Computed values

## the third transition state in the aqueous cleavage of the Si-O bond of SiF3-OSi(OH)3 (a cluster model of SiO2) by HF with HCl, 3 further explicit waters, etchant at 1 mol/L, its parts already together, associative path; at this point: H transfer
B3LYP-D4/C-PCM results
Si–O(leaving group) distance: 1.841 Å
imaginary frequency magnitude: 469 cm^-1

## first intermediate in the aqueous cleavage of the Si-O bond of SiF2-O in the ring SiF2O(SiH2O)2 (a cluster model of strained SiO2) by acid hydrolysis with H3O⁺, 3 further explicit waters, etchant at 1 mol/L, associative path; at this point: adduct
B3LYP-D4/C-PCM results
Si–O(leaving group) distance: 1.704 Å

## second intermediate in the aqueous cleavage of the Si-O bond of SiF3-OSiH3 (a cluster model of SiO2) by two HF, 3 further explicit waters, etchant at 1 mol/L, its parts already together, associative path; at this point: adduct
B3LYP-D4/C-PCM results
Si–O(leaving group) distance: 1.911 Å

## the first transition state in the aqueous cleavage of the Si-O bond of Si(OSiH3)2(OH)-OSiH3 (a cluster model of SiO2) by water (helped by H2PO4⁻), 3 further explicit waters, etchant at 1 mol/L, associative path; at this point: Si-O forms
B3LYP-D4/C-PCM results
Si–O(leaving group) distance: 1.651 Å
imaginary frequency magnitude: 98 cm^-1
bond-forming Si–O distance: 2.285 Å
bond angle between the attacking and departing groups: 79 degrees

## the reactant complex of the gas-phase reaction Si(CH3)3(OCH3) + Si(OH)2(OSiH3)2 → Si(CH3)3(OSi(OH)(OSiH3)2) + CH3OH, singlet; second reactant: a molecular model of a geminal silanol; surface modeled: silica
ωB97X-D3(BJ) results
d(Si–O) for the bond broken by the reaction: 1.68 Å
MBO(Si–O) for the bond broken during the reaction: 0.99
d(H–O) for the bond broken by the reaction: 0.98 Å
MBO(H–O) for the bond broken during the reaction: 0.90
r(Si–O) for the bond made in the reaction: 3.78 Å
Si-O Mayer bond order (bond formed by the reaction): 0.00

## the intermediate in the aqueous cleavage of the Si-O bond of Si(OH)F2-OSiH3 (a cluster model of SiO2) by water (helped by NH3), 3 further explicit waters, etchant at 1 mol/L, associative path; at this point: adduct
B3LYP-D4/C-PCM results
Si–O(leaving group) distance: 1.662 Å

## fifth transition state in the aqueous cleavage of the Si-O bond of Si(OH)F2-OSiH3 (a cluster model of SiO2) by HF2⁻ with NH4⁺, 3 further explicit waters, etchant at 1 mol/L, its parts already together, associative path; at this point: Si-O breaks
B3LYP-D4/C-PCM results
Si–O(leaving group) distance: 2.779 Å
imaginary frequency magnitude: 58 cm^-1

## first transition state of Si-O bond breaking in the wet etching of SiO2 by aqueous HF2⁻ (cluster model Si(OH)3-OSiF3), 3 further explicit waters, etchant at 1 mol/L, associative path; at this point: Si-F forms
B3LYP-D4/C-PCM results
Si–O(leaving group) distance: 1.690 Å
imaginary frequency magnitude: 142 cm^-1
bond-forming Si–F distance: 2.321 Å
bond angle between the attacking and departing groups: 175 degrees

## transition state in the aqueous cleavage of the Si-O bond of Si(CH3)2-O in the ring Si(CH3)2O(SiH2O)2 (a cluster model of a low-k organosilicate) by acid hydrolysis with H3O⁺, 3 further explicit waters, etchant at 1 mol/L, direct path with no adduct; at this point: Si-O forms, Si-O breaks and 2 H transfers
B3LYP-D4/C-PCM results
Si–O(leaving group) distance: 1.902 Å
imaginary frequency magnitude: 495 cm^-1
bond-forming Si–O distance: 2.127 Å
bond angle between the attacking and departing groups: 177 degrees

## second transition state in the aqueous cleavage of the Si-O bond of Si(OSiH3)2(CH3)-OSiH3 (a cluster model of a low-k organosilicate) by H2SO4, 3 further explicit waters, etchant at 1 mol/L, its parts already together, associative path; at this point: Si-O breaks and H transfer
B3LYP-D4/C-PCM results
Si–O(leaving group) distance: 2.273 Å
imaginary frequency magnitude: 85 cm^-1

## first transition state in the aqueous cleavage of the Si-O bond of Si(OH)3-OCH3 (a cluster model of deposited SiO2) by HF with H3O⁺, 3 further explicit waters, etchant at 1 mol/L, its parts already together, associative path; at this point: Si-F forms and 3 H transfers
B3LYP-D4/C-PCM results
Si–O(leaving group) distance: 1.693 Å
imaginary frequency magnitude: 194 cm^-1
bond-forming Si–F distance: 2.260 Å
bond angle between the attacking and departing groups: 178 degrees

## the first intermediate in the aqueous cleavage of the Si-O bond of SiF3-OAs(OH)2 (a cluster model of arsenic-doped oxide) by HF2⁻, 3 further explicit waters, etchant at 1 mol/L, associative path; at this point: adduct
B3LYP-D4/C-PCM results
Si–O(leaving group) distance: 1.634 Å

## second transition state in the aqueous cleavage of the Si-O bond of Si-OH at a corner of the cube Si8O12, whose other corners bear H (a cluster model of SiO2) by HF, 3 further explicit waters, etchant at 1 mol/L, associative path; at this point: Si-O breaks
B3LYP-D4/C-PCM results
Si–O(leaving group) distance: 2.224 Å
imaginary frequency magnitude: 118 cm^-1

## first intermediate in the aqueous cleavage of the Si-O bond of SiF2-O in the ring SiF2O(SiH2O) (a cluster model of strained SiO2) by HF, 3 further explicit waters, etchant at 1 mol/L, associative path; at this point: adduct
B3LYP-D4/C-PCM results
Si–O(leaving group) distance: 1.863 Å

## second transition state in the aqueous cleavage of the Si-O bond of Si(CH3)-O at a corner of the cage Si4O6, whose other corners bear H (a cluster model of a low-k organosilicate) by HF with H3O⁺, 3 further explicit waters, etchant at 1 mol/L, its parts already together, associative path; at this point: Si-O breaks and 2 H transfers
B3LYP-D4/C-PCM results
Si–O(leaving group) distance: 1.924 Å
imaginary frequency magnitude: 363 cm^-1

## second intermediate in the aqueous cleavage of the Si-O bond of SiF2-O in the ring SiF2O(SiH2O)4 (a cluster model of SiO2) by water (helped by H3PO4), 3 further explicit waters, etchant at 1 mol/L, associative path; at this point: adduct
B3LYP-D4/C-PCM results
Si–O(leaving group) distance: 1.895 Å